* trigonal Ti₅As₆ (titanium arsenide) in #162: derived from the RPA on formation and cohesion (on PBEsol's orbitals) compound formation energy per arsenic atom in the random phase approximation -1.51 eV